DFT results

| compound | symmetry | system | functional | remark | result |
|---|---|---|---|---|---|
| tetragonal LaSi2TaO8 | I-4, No. 82 | neutral tantalum on the silicon site (TaSi) (site 2 of 2), calculated in a cell of 24 atoms | DFT-r2SCAN | - | mean outward shift of the defect site's first shell of neighbours 0.207 Å; largest shift of a host atom 0.312 Å |
| Zr2Sn3S7Se3 | Cm | sheet, 2 layers | r²SCAN+rVV10 | - | ionization potential 6.52 eV |
| triclinic Zn4SiGe3O12 | P-1, No. 2 | - | DFT-PBEsol | - | volume 9.1 Å³ per atom |
| Zr2FeAl3 | R-3m | - | DFT-r2SCAN | - | lattice constant a 5.277 Å; lattice constant c 12.68 Å |
| rhombohedral Bi4Se2S | R-3m, No. 166 | neutral bismuth on the selenium site (BiSe), calculated in a cell of 28 atoms | rVV10 | - | density of states within about 0.4 eV of the Fermi level 0.286 states/eV per atom |
| orthorhombic ordered Hg0.5Zn0.5Se | Pmn21, No. 31 | neutral interstitial selenium (Se_i), calculated in a cell of 32 atoms | DFT-HSE06 | - | largest shift of a host atom 1.147 Å |
| Ag3Sn | - | (0001) film, approximately 7 Å thick | LDA (VWN) | - | calculated band gap 0.00 eV |
| orthorhombic PtRh4Ni3 | Pmm2, No. 25 | - | DFT-PBEsol | - | volume 12.7 Å³ per atom |
| monoclinic Ca2PdAu(010) slab | P21/m, No. 11 | 4.5-Å-thick slab | DFT-PBEsol | - | work function 3.20 eV |
| tetragonal HfPd4Zn5(101) slab | P4/mmm, No. 123 | 12.1-Å-thick slab | r²SCAN+SOC | - | work function 4.27 eV |
| UOS | P4/nmm | - | DFT-HSE06 | doubtful: it includes the strain energy of another functional's geometry | formation energy -2.96 eV per atom |
| trigonal BaTlAs | P3m1, No. 156 | - | PET-OMat-S (machine-learned potential) | - | formation energy -0.69 eV per atom |
| Nb8V2Mo | - | (100) film, ca. 8 Å thick, in the ordered crystal's own setting | DFT-HSE06 | - | calculated band gap 0.00 eV |
| W2Mo3S6Se4 | Cm | sheet, 1 layer | optB88-vdW | - | mean electron effective mass 0.47 electron masses |
| triclinic Al4GaN3As2 | P1, No. 1 | - | DFT-HSE06 | - | volume 14.5 Å³ per atom |
| monoclinic Y2Zn5Si | P21/m, No. 11 | substitutional copper on the zinc site (CuZn) (3-fold site), 1/20 substitution | DFT-r2SCAN | - | substitution energy 0.22 eV |
| monoclinic RuRh2Pt6 | C2/m, No. 12 | neutral ruthenium on the rhodium site (RuRh), calculated in a cell of 36 atoms | DFT-PBEsol | - | density of states within about 0.4 eV of the Fermi level 1.425 states/eV per atom |
| YFe6Ga6 | Immm | neutral Ga vacancy (site 3 of 3), 26-atom cell, from the pure elements | DFT-r2SCAN | - | formation energy 2.65 eV |
| C15 NbCo2 | - | substitutional gallium on the cobalt site (GaCo), 1/16 substitution | DFT-r2SCAN | - | lattice constant a 6.703 Å; mean distance from the doped site to its 6 nearest neighbours 2.395 Å; change in volume per atom 1.297 % |
| tetragonal MoAl4(100) slab | I4/m, No. 87 | 16.4-Å-thick slab | DFT-HSE06 | - | work function 4.63 eV |
| tetragonal SrNiSi | P4/nmm, No. 129 | neutral nickel vacancy defect (VNi), calculated in a cell of 24 atoms | DFT-r2SCAN | - | density of states within about 0.4 eV of the Fermi level 0.580 states/eV per atom |
| tetragonal Ti2VSn(110) slab | P4/mmm, No. 123 | 7.0-Å-thick slab | DFT-HSE06 | - | density of states within about 0.2 eV of the Fermi level 0.721 states/eV per atom |
| RuPtAl4 | R-3m | (11-20) surface, 4.1 Å film | DFT-PBEsol | - | work function 4.43 eV |
| trigonal Hf3Zr3FeSe2 | P31m, No. 157 | - | r²SCAN+rVV10 | - | formation energy -0.66 eV per atom |
| orthorhombic SnZnCrSe4 | Imma, No. 74 | substitutional germanium on the tin site (GeSn), 1/4 substitution | DFT-PBEsol | - | density of states within about 0.4 eV of the Fermi level 0.277 states/eV per atom; spin polarisation near the Fermi level 10.24 %; net spin moment of the cell 9.819 μB; largest spin moment on one atom 2.609 μB |
| monoclinic TiNb3Co7Cu | Cm, No. 8 | neutral niobium vacancy defect (VNb) (next to 9 Co, 3 Cu, 3 Nb and 1 Ti), 36-atom supercell, referenced to the pure elements | r²SCAN+rVV10 | - | formation energy 2.32 eV |
| orthorhombic In4GaP4Sb(010) slab | Imm2, No. 44 | 8.4-Å-thick slab | PET-OMat-S+D3(BJ) (machine-learned potential) | - | surface energy 0.71 J/m² |
| monoclinic TaSn3SSe7 | Pm, No. 6 | sheet, N = 2 layers | DFT-r2SCAN | - | density of states within about 0.2 eV of the Fermi level 0.147 states/eV per atom |
| orthorhombic La4AlSn3 | Pmm2, No. 25 | - | rMS-RPBEl | - | density of states within about 0.4 eV of the Fermi level 0.827 states/eV per atom |
| Cu2In2TeSeS2 | P1 | - | vdW-DF2 | - | formation energy -0.46 eV per atom |
| monoclinic Sr3Pd7Si2 | C2/m, No. 12 | substitutional gallium on the silicon site (GaSi), 1/6 substitution | DFT-PBEsol | - | substitution energy 0.25 eV |
| orthorhombic Ca5Zn2Sb | Fmmm, No. 69 | neutral antimony vacancy defect (VSb), calculated in a cell of 32 atoms | DFT-r2SCAN | - | density of states within about 0.4 eV of the Fermi level 0.823 states/eV per atom |